* rhombohedral MgIn2GeO6 (space group R3, No. 146), V_In^{0} (site 2 of 2), 40-atom supercell, elemental reference states: DFT (LDA) (remark: doubtful: it includes the strain energy of another functional's geometry) energy of formation 9.54 eV
* orthorhombic ordered In0.875Al0.125P (space group Fmm2, No. 42), O_i^{0}, 32-atom supercell, elemental reference states: AM05 (remark: doubtful: it includes the strain energy of another functional's geometry) energy of formation -1.95 eV
* triclinic Ag3Zn4Al4 (space group P-1, No. 2), Zn_Al^{0} (next to 4 Ag, 3 Al and 5 Zn), 33-atom supercell, elemental reference states: BEEF-vdW (remark: doubtful: it includes the strain energy of another functional's geometry) energy of formation -0.06 eV
* hexagonal SrAuAs (space group P-6m2, No. 187), Au_As^{0}, 24-atom supercell, elemental reference states: vdW-DF2 (remark: doubtful: it includes the strain energy of another functional's geometry) energy of formation 0.86 eV